Simulation summary

LiFe6PdN2 (P42/mmc); r²SCAN; volume 11.1 Å³ per atom
Ta2NCl2 (P-3m1); GGA-PBE; volume 19.2 Å³ per atom